Task: estimate the r²SCAN+rVV10 result for VOBr₂ in Imm2.
Answer: enthalpy of formation -1.65 eV atom⁻¹

Q: What does DFT (r2SCAN) give for Rh5Ir4B in P-6m2?
A: The enthalpy of formation is -0.07 eV atom⁻¹.

Q: What does DFT (r2SCAN) give for CuFe₃O₆ in R3?
A: The enthalpy of formation is -1.41 eV atom⁻¹.

Q: What does HSEsol give for Rb2P2S6 in Immm?
A: The enthalpy of formation is -0.77 eV atom⁻¹.

Task: estimate the DFT (r2SCAN) result for SrFeRhAs₂ in I4̄m2.
Answer: enthalpy of formation -0.73 eV atom⁻¹

Task: estimate the DFT (r2SCAN) result for Be₁₀Al₂C₅N₂ in R3̄m (no spin).
Answer: enthalpy of formation -0.51 eV atom⁻¹

Task: estimate the DFT (PBE) result for MnCrF₆ in P1̄.
Answer: enthalpy of formation -2.51 eV atom⁻¹

Q: What does DFT (PBE) give for Ba₅AuBi₂ in I4/mcm?
A: The enthalpy of formation is -0.75 eV atom⁻¹.

Q: What does DFT (r2SCAN) give for K₃Cu₈S₈ in Imm2?
A: The enthalpy of formation is -0.58 eV atom⁻¹.

Q: What does DFT (r2SCAN) give for Eu₂AlSiO₆ in C2?
A: The enthalpy of formation is -3.26 eV atom⁻¹.

Q: What does DFT (r2SCAN) give for Pm₂Bi₄O₉ in C2/m?
A: The enthalpy of formation is -2.04 eV atom⁻¹.

Task: estimate the DFT (r2SCAN) result for YNi2Sn2 in I4/mmm.
Answer: enthalpy of formation -0.44 eV atom⁻¹